Calculations on Si substituting for Ni at the coincidence interface of NiAl(110) with N-terminated wurtzite AlN(000-1) (most stable site, one solute atom per 0.93 nm², matched at 8:11 surface cells, rotated by 12.4°, AlN strained by 3.7% and -2.7%) with r²SCAN (remark: an idealized interface, with no sites tried inside the AlN) yield a d_min(Si-Ni) at the Si solute of 2.29 Å, a d_min(Si-Al) at the Si solute of 2.66 Å, a Q_Bader(Si solute) of -0.01 e and a V_Voronoi of the Si solute of 11.5 Å³. With HSE, we obtain for the (Hf_Si–v_N) defect complex in β-trisilicon tetranitride in P6₃/m (3-fold Si-coordinated N site, mean distance 1.74 Å, total magnetic moment 1 μB for q = -2 and 0 μB for q = -3) (remark: such barriers missed their lab check, and real ones can be far lower) a classical electron-capture energy barrier from the crossing of the configuration-coordinate curves, initial charge -2 of 0.09 eV and a ΔEb for e⁻ capture (Marcus), initial charge state -2 of 0.11 eV. Calculations on initially clean amorphous InGaZnO₄ with 7.7 O atoms per nm² replaced by S (A = 1.16 nm² per surface cell) with r2SCAN+rVV10 (remark: a rebuilt layer, which a real surface needn't reach; one patch of a glass that a learned potential made; the slab may be too thin) yield a mean q_Bader(Zn) before modification, lifted surface Zn bonded to 3 added S atoms of 1.33 e and a mean Bader charge after the modification, lifted surface Zn bonded to 3 S of the added atoms of 1.04 e. Calculations on Ca diffusion by exchange with a vacancy in cubic HfN (hafnium mononitride) in Fm-3m (substituting for Hf, as a complex with a vacant Hf site) with r²SCAN (remark: not checked against measurements; activation energies built on it missed their lab check) yield a 3D migration barrier of 4.75 eV and an energy of the highest solute–vacancy exchange transition state above the lowest-energy solute–vacancy pair of 3.68 eV.